gas-phase reaction CoCp2 + HF → CoCpF + CpH
functional: CCSD(T)//PBE0-D3(BJ)
remark: not checked against measurements; a ground state's spin is unsure; a large T1 diagnostic; the products need a change of spin; the barrier from the reactants' complex may be much higher
activation enthalpy at 298 K (one step, from separated reactants): 123.5 kJ/mol

the gas-phase reaction WCl5 + Si(OH)2(OSiH3)2 → W(OSi(OH)(OSiH3)2)Cl4 + HCl, second reactant: a molecular model of a geminal silanol; surface modeled: silica
functional: r2SCAN-D4//ωB97X-D3(BJ)
remark: not checked against measurements; strong spin-orbit coupling is left out
activation enthalpy at 298 K (from separated reactants, doublet path): -24.8 kJ/mol

the gas-phase reaction SiCl3(CH2CH2CH3) + Si(OH)(CH3)(OSiH3)2 → Si(CH3)(OSiH3)2(OSiCl2(CH2CH2CH3)) + HCl, second reactant: a molecular model of a silanol beside a methyl; surface modeled: a low-k organosilicate
functional: PBE0-D3(BJ)//ωB97X-D3(BJ)
remark: not checked against measurements; part of the path wasn't followed, so the barrier may be higher
activation enthalpy at 298 K (from separated reactants, singlet path): 40.4 kJ/mol

gas-phase reaction cyclo[C(CH2CH3)CH2CH2CH2CH] → cyclo[C(CH2CH3)CHCH2CHCH] + H2
functional: rev-vdW-DF2//PBE0-D3(BJ)
remark: the same calculation in ωB97M-V missed its lab check on main-group barriers
activation enthalpy at 298 K (one step): 208.5 kJ/mol

Ru(C6H6) + N2O → RuO(C6H6) + N2 (O transfer, gas phase)
functional: r2SCAN-D4//ωB97X-D3(BJ) (ωB97X-V for some structures)
remark: the same calculation in ωB97M-V missed its lab check on activation energies
activation enthalpy at 298 K (from separated reactants, singlet path): -45.5 kJ/mol

gas-phase reaction AsH2(NiPr2) → AsH + HNiPr2
functional: CCSD(T)//PBE0-D3(BJ)
remark: not checked against measurements; the products need a change of spin
activation enthalpy at 298 K (one step): 165.9 kJ/mol

gas-phase reaction SiCl3(NHEt) → SiCl3(NH2) + C2H4
functional: r2SCAN-D4//PBE0-D3(BJ)
remark: not checked against measurements
activation enthalpy at 298 K (one step): 282.9 kJ/mol

gas-phase abstraction from MoF6 by CH3 to form MoF5 and CH3F
functional: CCSD(T)//ωB97X-D3(BJ)
remark: the same calculation in ωB97M-V missed its lab check on activation energies; its basis overbinds saddles with such heavy atoms, so the barrier is probably too low
activation enthalpy at 298 K (from separated reactants, doublet path): 55.4 kJ/mol

homogeneous gas reaction in which Pt(CH3)2 oxidatively adds NH3 to afford PtH(CH3)2(NH2)
functional: r2SCAN-D4//ωB97X-D3(BJ)
remark: the same calculation in ωB97M-V missed its lab check on activation energies
activation enthalpy at 298 K (from separated reactants, singlet path): 45.3 kJ/mol

protolytic ligand substitution of MoCl4(g) with CH3CH(CH3)OH(g) that produces Mo(CH3CH(CH3)O)Cl3(g) and releases HCl(g)
functional: r2SCAN-D4//ωB97X-D3(BJ)
remark: the same calculation in ωB97M-V missed its lab check on activation energies; the saddle lies below the separated products
activation enthalpy at 298 K (from separated reactants, triplet path): -19.5 kJ/mol

the gas-phase reaction Si(CH3)3(OCH3) + SiH3NHSiH3 → Si(CH3)3(N(SiH3)2) + CH3OH, second reactant: a molecular model of an imide bridge; surface modeled: silicon nitride
functional: PBE0-D3(BJ)//ωB97X-D3(BJ)
remark: not checked against measurements
activation enthalpy at 298 K (from separated reactants, singlet path): 145.1 kJ/mol

gas-phase reaction Ni(EtCp)2 + HF → Ni(EtCp)F + EtCpH
functional: ωB97M-V//PBE0-D3(BJ)
remark: not checked against measurements; the saddle lies below the separated products; the barrier from the reactants' complex may be much higher
activation enthalpy at 298 K (one step, from separated reactants): 54.0 kJ/mol
Gibbs energy of activation at 298 K and 1 bar (one step, from separated reactants): 96 kJ/mol
Gibbs energy of activation at 500 K and 1 bar (one step, from separated reactants): 126 kJ/mol
Gibbs energy of activation at 700 K and 1 bar (one step, from separated reactants): 157 kJ/mol

gas-phase reaction Si(OtBu)4 + NH3 → Si(NH2)(OtBu)3 + tBuOH
functional: r2SCAN-D4//PBE0-D3(BJ)
remark: not checked against measurements; the barrier from the reactants' complex may be much higher
activation enthalpy at 298 K (one step, from separated reactants): 155.1 kJ/mol

gas-phase reaction PdCp(allyl) + NH3 → PdCp(NH2) + propene
functional: PBE0-D3(BJ)
remark: not checked against measurements; the saddle lies below the separated products; the barrier from the reactants' complex may be much higher
activation enthalpy at 298 K (one step, from separated reactants): 87.4 kJ/mol
activation entropy at 298 K and 1 bar (one step, from separated reactants): -150 J/(mol K)

gas-phase reaction In(acac)3 + NH3 → In(NH2)(acac)2 + Hacac, acac: acetylacetonato
functional: PBE0-D3(BJ)//ωB97M-V
remark: not checked against measurements; the saddle lies below the separated products; the barrier from the reactants' complex may be much higher
activation enthalpy at 298 K (one step, from separated reactants): 67.9 kJ/mol

the gas-phase insertion BCl3 + SiCl2 → BCl2SiCl3
functional: PBE0-D3(BJ)//ωB97X-D3(BJ)
remark: the same calculation in ωB97M-V missed its lab check on activation energies
activation enthalpy at 298 K (from separated reactants, singlet path): -9.0 kJ/mol